Computed values

At the MACE-MPA-0 (machine-learned potential) level, a cobalt atom occupying a magnesium lattice site in wurtzite-derived Mg2PN3 (substitution level 1/12) shows a ΔE_sub of 3.40 eV.